Computed values

According to HISS, a (1 0 0)-oriented surface of Bi₂Mg₂Sr in C2/m, no. 12 (9.8 Å film) (remark: doubtful: it includes the strain energy of another functional's geometry) has a surface formation energy of 0.75 J m-2.
According to r2SCAN, the (11-20) surface of CdZn3Se2Te2 in P3m1 (8.4 Å film) has a surface formation energy of 0.19 J m-2.
According to PBEsol, a (11-20)-oriented surface of ordered Hf₀.₂₅Zr₀.₇₅Sb₀.₅P₀.₅ in P3m1, no. 156 (5.7 Å film) has a surface formation energy of 1.71 J m-2.
At the r2SCAN level, a (10-10)-oriented surface of Pd₃Sc₂Mg in P-3m1, no. 164 (7.9 Å film) shows a surface formation energy of 1.40 J m-2.
According to PET-MAD-S 1.6 (machine-learned potential), the (10-10) surface of MgLaIr2Ge2 in P-3m1 (3.7 Å film) has a surface formation energy of 1.50 J m-2.
At the WC level, a (11-20)-oriented surface of AuMn₂C in R-3m, no. 166 (4.3 Å film) (remark: doubtful: it includes the strain energy of another functional's geometry) shows a surface formation energy of 2.37 J m-2.
According to LDA, a (1 0 0)-oriented surface of Cu₂AgMg in I-4m2, no. 119 (7.7 Å film) (remark: doubtful: it includes the strain energy of another functional's geometry) has a surface formation energy of 1.41 J m-2.
At the PBEsol level, the (010) surface of AgZnGaSe3 in Cm (10.0 Å film) shows a surface formation energy of 0.31 J m-2.
At the SevenNet-l3i5 (machine-learned potential) level, a (10-10)-oriented surface of Ni₂ScSb in P6₃/mmc, no. 194 (7.2 Å film) shows a surface formation energy of 1.53 J m-2.
According to r2SCAN, a (0 1 0)-oriented surface of AlPt₄Sc₂Si in Amm2, no. 38 (5.3 Å film) has a surface formation energy of 1.88 J m-2.
At the PET-MAD-S 1.6 (machine-learned potential) level, a (10-10)-oriented surface of InIrHf in P-62m, no. 189 (15.5 Å film) shows a surface formation energy of 2.00 J m-2.
At the PBEsol level, a (10-10)-oriented surface of Au₆SrSi in R-3m, no. 166 (3.9 Å film) shows a surface formation energy of 0.82 J m-2.
At the PBEsol level, a (10-10)-oriented surface of Ag₆Y₂Ca in P6/mmm, no. 191 (7.0 Å film) shows a surface formation energy of 1.16 J m-2.
At the PBEsol level, a (1 0 0)-oriented surface of Zn₄RuSc₂ in P4/nmm, no. 129 (10.0 Å film) shows a surface formation energy of 1.66 J m-2.
At the r2SCAN+SOC level, the (010) surface of Ta3Mo in Immm (4.6 Å film) (remark: doubtful: it includes the strain energy of another functional's geometry) shows a surface formation energy of 2.74 J m-2.
According to PET-OMat-S (machine-learned potential), a (1 1 0)-oriented surface of PtSbSe in Pmn2₁, no. 31 (9.6 Å film) has a surface formation energy of 0.41 J m-2.
According to LDA, a (10-10)-oriented surface of PdNbSi in P-62m, no. 189 (9.2 Å film) (remark: doubtful: it includes the strain energy of another functional's geometry) has a surface formation energy of 2.55 J m-2.
At the HSE06 level, a (1 1 0)-oriented surface of InAgPtSc in F-43m, no. 216 (11.6 Å film) (remark: doubtful: it includes the strain energy of another functional's geometry) shows a surface formation energy of 1.13 J m-2.
At the PET-OMat-S (machine-learned potential) level, the (0001) surface of Rh2Pd3 in R-3m (11.1 Å film) shows a surface formation energy of 2.23 J m-2.
According to optB86b-vdW, a (11-20)-oriented surface of TiSe in P-6m2, no. 187 (11.8 Å film) (remark: doubtful: it includes the strain energy of another functional's geometry) has a surface formation energy of 1.52 J m-2.
At the PBEsol level, a (1 0 0)-oriented surface of SnNi₆Se₂ in I4mm, no. 107 (7.3 Å film) shows a surface formation energy of 1.39 J m-2.
According to HSE12s, the (100) surface of Hf5In2 in C2/m (6.3 Å film) (remark: doubtful: it includes the strain energy of another functional's geometry) has a surface formation energy of 1.88 J m-2.
According to r2SCAN, the (010) surface of Mg3HfTi2N6 in C2/m (13.8 Å film) has a surface formation energy of 2.62 J m-2.
According to r2SCAN, a (0 1 0)-oriented surface of Al₂Cu₄Ni in Cm, no. 8 (5.4 Å film) has a surface formation energy of 1.79 J m-2.